Calculated properties

formula & space group & theory & remark & calculated band gap [eV] \\
\hline
Fe3RuZn12 & Amm2 & HSE06 & not the ground state & 0.00 \\